Computed values

When Pb4SSe2Te (R3m, No. 160) (under 3 GPa pressure) is calculated with PET-OMAD-S (machine-learned potential) (remark: without LO-TO splitting), the highest zone-center phonon frequency is 200 cm⁻¹.

When Ag2Rh5 (I4/mmm, No. 139) is calculated with DFT-PBEsol (remark: without LO-TO splitting), the highest zone-center phonon frequency is 239 cm⁻¹.